Calculated properties

compound, space group, method, result, experiment
Zn₂SiS₄, I4̄, r²SCAN+rVV10, energy separation to the next conduction band at the CBM 0.08 eV; minimum energy spacing between the highest and second-highest valence bands near the band edge 0.39 eV; smallest principal effective mass of holes 0.74 m_e; abs(Ev↑ − Ev↓) 0.00 eV; energy separation between the highest and second-highest valence bands at the VBM k-point 0.49 eV, -
olivine-type Ca₂GeS₄, -, r²SCAN+rVV10, energy separation to the next conduction band at the CBM 0.11 eV; minimum energy spacing between the highest and second-highest valence bands near the band edge 0.00 eV; smallest principal effective mass of holes 1.01 m_e; hole effective mass in the heaviest direction 4.59 m_e; abs(Ev↑ − Ev↓) 0.00 eV; energy separation between the highest and second-highest valence bands at the VBM k-point 0.01 eV, -
CdS, P4/nmm, r²SCAN+rVV10, energy separation to the next conduction band at the CBM 0.13 eV; minimum energy spacing between the highest and second-highest valence bands near the band edge 0.25 eV; smallest principal effective mass of holes 1.09 m_e; hole effective mass in the heaviest direction 1.72 m_e; abs(Ev↑ − Ev↓) 0.00 eV; energy separation between the highest and second-highest valence bands at the VBM k-point 0.34 eV, "CdS (phase not stated): hole mass 0.81 m_e (1.7 K, cyclotron resonance)"
K4TeO5, P-1, r²SCAN, energy separation to the next conduction band at the CBM 1.82 eV; minimum energy spacing between the highest and second-highest valence bands near the band edge 0.02 eV; smallest principal effective mass of holes 4.62 m_e; abs(Ev↑ − Ev↓) 0.00 eV; energy separation between the highest and second-highest valence bands at the VBM k-point 0.15 eV, -